Simulation summary

[PBEsol] W (space group Im-3m), randomly placed Si atoms on W sites, 3.0 per 100 lattice sites: density of states at the Fermi level = 0.43 states/(eV atom)
[HSE06 ΔSCF on r2SCAN+rVV10 geometries] bare Si(100), with buckled dimers (p(2×2)), Cl atom (bonded to Ga) of intact adsorbed GaCl3, coverage 0.85 per nm² (remark: its lab check passed, but had no case like this; partly dissociated, with a bond stretched by over 18%; at best metastable, as a reacted form is lower): Cl 2p3/2 binding energy (referenced to the vacuum level of the adsorbate-free surface, calibrated to one measured line) = 204.11 eV